DFT results

Calculations on TiO2 [C2/m] with r2SCAN meta-GGA yield a bulk modulus B of 97 GPa. Experimentally, TiO2 (rutile, P42/mnm) has a bulk modulus of 203 GPa (powder, isothermal, K' assumed 4, cubic anvil press XRD).